Computed values

## surface reaction CH3C(CH2)OH_ads → CH3C(CH)OH_ads + H_ads on single-crystal Ni(111)
harmonic transition-state theory on rev-vdW-DF2 results
remark: this method missed its lab check on barriers
200 °C forward rate constant, log10(k/s⁻¹): 8.4
300 °C forward rate constant, log10(k/s⁻¹): 9.2
400 °C forward rate constant, log10(k/s⁻¹): 9.8
log10 of the reverse reaction rate per site in s⁻¹ at unit coverages and 300 °C: 6.6
base-10 logarithm of the reactive sticking coefficient at 300 °C: 0.0